DFT results

compound & system & functional & remark & elastic constant C11 [GPa] & elastic constant C22 [GPa] & elastic constant C33 [GPa] & elastic constant C23 [GPa] & elastic constant C13 [GPa] & elastic constant C12 [GPa] \\
\hline
Pca2₁ Hf₀.₂₅Zr₀.₇₅O₂ with 12.5% Al on cation sites, compensated by vacancies on 3.12% of O sites & σ = 0, Zr₂₁Hf₇Al₄O₆₂ SQS (one configuration), monodomain, direction 1 = longest axis, direction 3 = +P defined from the fluorite structure & r2SCAN+rVV10 & not checked against measurements; a more distorted form of the stress-free polar phase is lower & 274 & 351 & 317 & 103 & 63 & 110 \\